Calculated properties

Within r2SCAN+rVV10, tetragonal BaSr₄Te₅ (I4/mmm, #139) is found to have an rms vibrational amplitude of barium along a single axis at T = 0 K of 0.040 Å, an rms vibrational amplitude of strontium along a single axis at T = 0 K of 0.046 Å and an rms vibrational amplitude of tellurium along a single axis at T = 0 K of 0.042 Å.

orthorhombic La₂CrSbO₇ (Imma, #74) (for T = 300 K) was studied in r2SCAN+U, where its cubic anharmonic force as a percentage of the harmonic force at classical thermal displacements equals 14, its percentage share of four-phonon interactions in the scattering of heat-conducting phonons equals 12 and its percentage of lattice thermal conductivity from wave-like tunnelling equals 10.

Within HSE06 + spin-orbit coupling, monoclinic In₂Sn₃S₇ (P2₁/m, #11) is found to have a S_undoped(600 K) with DOS scattering of -30 μV/K and a S_undoped(900 K) with DOS scattering of 70 μV/K.

rhombohedral Cu₂MnCr₃Se₈ (R3̄m, #166) was studied in r2SCAN, where its rms vibrational amplitude of copper along a single axis at T = 0 K equals 0.047 Å, its rms vibrational amplitude of manganese along a single axis at T = 0 K equals 0.043 Å, its rms vibrational amplitude of chromium along a single axis at T = 0 K equals 0.043 Å and its rms vibrational amplitude of selenium along a single axis at T = 0 K equals 0.040 Å.

Holes in the valence band of monoclinic LaNbO₄ (P2/c, #13) was studied in HSE06 + spin-orbit coupling, where its maximum power factor per unit relaxation time (PF/τ) at 300 K equals 12 ×10¹⁰ W/(m K² s), its maximum power factor per unit relaxation time (PF/τ) at 600 K equals 25 ×10¹⁰ W/(m K² s) and its maximum power factor per unit relaxation time (PF/τ) at 900 K equals 31 ×10¹⁰ W/(m K² s).

MnHfO3 (R-3) was studied in r2SCAN+U, where its mean Mn on-site force constant equals 119 N/m, its mean Hf on-site force constant equals 399 N/m and its mean O on-site force constant equals 192 N/m.

orthorhombic GeAsTe (Pnna, #52) (for T = 300 K) was studied in r2SCAN+rVV10, where its median phonon MFP for thermal transport equals 38 nm, its κ-weighted median phonon speed equals 1.5 km/s and its median relaxation time τ of the heat carriers equals 24 ps.

Within r2SCAN + spin-orbit coupling, n-type carriers in monoclinic CaMo₂O₇ (P2₁, #4) (remark: The electrons are so heavy that they may hop rather than move in bands, which the calculation assumes) is found to have a thermopower at 300 K for a doping level of 1e+18 cm⁻³ of -741 μV/K, a thermopower at 300 K for a doping level of 1e+19 cm⁻³ of -542 μV/K, a thermopower at 300 K for a doping level of 1e+20 cm⁻³ of -345 μV/K and a thermopower at 300 K for a doping level of 1e+21 cm⁻³ of -153 μV/K.

orthorhombic RbClO₄ (Pnma, #62) was studied in r2SCAN (remark: without LO-TO splitting), where its top zone-centre optical mode equals 1187 cm^-1.

Within r2SCAN, tetragonal BaPr₂CuO₅ (P4/mbm, #127) is found to have a mean Ba on-site force constant of 79 N/m, a mean Pr on-site force constant of 223 N/m, a mean Cu on-site force constant of 247 N/m and a mean O on-site force constant of 138 N/m.

Within r2SCAN, RuP2O7 (P-1) (at 300 K) is found to have a median phonon MFP for thermal transport of 51 nm, a κ-weighted median phonon speed of 3.5 km/s and a median relaxation time τ of the heat carriers of 13 ps.

Within HSE06 + spin-orbit coupling, n-type carriers in tetragonal Cu₂InBS₄ (I4̄, #82) is found to have a thermopower at 300 K for a doping level of 1e+18 cm⁻³ of -316 μV/K, a thermopower at 300 K for a doping level of 1e+19 cm⁻³ of -138 μV/K and a thermopower at 300 K for a doping level of 1e+20 cm⁻³ of -38 μV/K.

xenotime-type LuAsO₄ (for T = 300 K) was studied in r2SCAN, where its median phonon MFP for thermal transport equals 51 nm, its κ-weighted median phonon speed equals 3.1 km/s and its median relaxation time τ of the heat carriers equals 16 ps.

4H-BaMnO₃ was studied in r2SCAN+U, where its root mean square atomic displacement (Ba, ∥ c, 298 K) equals 0.090 Å, its r.m.s. amplitude of thermal vibration of Ba transverse to the c-axis at T = 298 K equals 0.070 Å, its root mean square atomic displacement (Mn, ∥ c, 298 K) equals 0.052 Å, its r.m.s. amplitude of thermal vibration of Mn transverse to the c-axis at T = 298 K equals 0.057 Å, its root mean square atomic displacement (O, ∥ c, 298 K) equals 0.073 Å and its r.m.s. amplitude of thermal vibration of O transverse to the c-axis at T = 298 K equals 0.076 Å.

monoclinic Ba₂GaBiO (P2₁/m, #11) (for T = 300 K) was studied in r2SCAN+rVV10, where its cubic anharmonic force as a percentage of the harmonic force at classical thermal displacements equals 22, its percentage share of four-phonon interactions in the scattering of heat-conducting phonons equals 8 and its percentage of lattice thermal conductivity from wave-like tunnelling equals 3.

Within r2SCAN, chalcopyrite AgInS₂ is found to have a maximum thickness-shear-mode (TSM) coupling coefficient k² of 6.5 %, a maximum effective transverse piezoelectric stress constant of a clamped thin film of 0.40 C/m² and a maximum energy harvesting figure of merit of 1.8 GPa.

Holes in the valence band of orthorhombic InS (Pnnm, #58) was studied in HSE06 + spin-orbit coupling, where its maximum power factor per unit relaxation time (PF/τ) at 300 K equals 6.9 ×10¹⁰ W/(m K² s), its maximum power factor per unit relaxation time (PF/τ) at 600 K equals 19 ×10¹⁰ W/(m K² s) and its maximum power factor per unit relaxation time (PF/τ) at 900 K equals 33 ×10¹⁰ W/(m K² s).

Electrons in Rb3ScF6 (Fm-3m) was studied in HSE06 + spin-orbit coupling, where its thermopower at 900 K for a doping level of 1e+18 cm⁻³ equals -553 μV/K, its thermopower at 900 K for a doping level of 1e+19 cm⁻³ equals -356 μV/K and its thermopower at 900 K for a doping level of 1e+20 cm⁻³ equals -170 μV/K.

Within r2SCAN, hexagonal Gd₃MnAlS₇ (P6₃, #173) (for T = 600 K) is found to have a frequency below which phonons contribute 50% of κL in 100 nm grains of 38 cm^-1 and a frequency below which phonons contribute 90% of κL in 100 nm grains of 96 cm^-1.

monoclinic Ba₃SbP (P2₁/c, #14) was studied in r2SCAN, where its Fröhlich polaron binding energy Ep (hole) equals 70 meV and its large-polaron binding energy for electrons equals 37 meV.

Within r2SCAN, tetragonal CaLaAlO₄ (I4mm, #107) is found to have a Froehlich coupling parameter of the electron polaron of 2.40, a conduction-band polaron binding energy of 171 meV, an electron polaron mass of 1.1 m0, a Fröhlich polaron coupling constant for holes of 3.97, a hole polaron stabilization energy of 295 meV and a mean longitudinal optical phonon energy of 69 meV.

Within HSE06 + spin-orbit coupling, n-type carriers in fluorite-type HgF₂ is found to have a thermopower at 600 K for a doping level of 1e+18 cm⁻³ of -447 μV/K, a thermopower at 600 K for a doping level of 1e+19 cm⁻³ of -254 μV/K and a thermopower at 600 K for a doping level of 1e+20 cm⁻³ of -93 μV/K.

Within r2SCAN, tetragonal Sc₄TiN₅ (I4/mmm, #139) is found to have an a-axis plasma energy of 4.0 eV and a plasma frequency ωp along c of 2.4 eV.

monoclinic NdRuSi₂ (P2₁/m, #11) was studied in r2SCAN, where its plasma frequency equals 3.7 eV, its root mean square electron velocity on the Fermi surface equals 0.48 ×10⁶ m/s, its logarithmic moment ωln of the Eliashberg function equals 19 meV, its root-mean-square phonon energy ħω_2 weighted by electron–phonon coupling equals 25 meV, its λ⟨ω²⟩ equals 310 meV² and its phonon energy at which the cumulative electron-phonon coupling λ(ω) reaches half its total equals 17 meV.